First-principles data

formula	symmetry	system	functional	result
NbMoTi2Si4	Pmm2	-	DFT-PBEsol	density of electronic states g(E) within roughly 0.4 eV on either side of the Fermi level 0.531 states/eV per atom
InBPAs	P3m1, no. 156	S<sub>As</sub>, 1 in 9	revPBE+D3(BJ)	density of electronic states g(E) within roughly 0.4 eV on either side of the Fermi level 0.118 states/eV per atom
ZrTa<sub>2</sub>C<sub>3</sub>	C2/m, no. 12	-	DFT-PBEsol	density of electronic states g(E) within roughly 0.4 eV on either side of the Fermi level 0.294 states/eV per atom
GeSiCSn	P3m1, no. 156	-	DFT-PBEsol	density of electronic states g(E) within roughly 0.4 eV on either side of the Fermi level 0.088 states/eV per atom
TaRe	Cmmm, no. 65	Va<sub>Re</sub> (q = 0), 32-atom cell	DFT (LDA)	density of electronic states g(E) within roughly 0.4 eV on either side of the Fermi level 0.551 states/eV per atom
HfSnTe4	Imma	-	DFT (r2SCAN)	density of electronic states g(E) within roughly 0.4 eV on either side of the Fermi level 0.447 states/eV per atom
ZrTiN2	R-3m	neutral Ti vacancy, 28-atom cell	DFT-PBE	density of electronic states g(E) within roughly 0.4 eV on either side of the Fermi level 0.297 states/eV per atom
TiWCu4	F-43m	Ta substituting for W, 25% Ta	DFT-PBE	density of electronic states g(E) within roughly 0.4 eV on either side of the Fermi level 1.082 states/eV per atom; degree of spin polarisation around E<sub>F</sub> -8.59 %; net spin magnetization integrated over the cell 7.879 μ_B; largest on-site spin moment 0.760 μ_B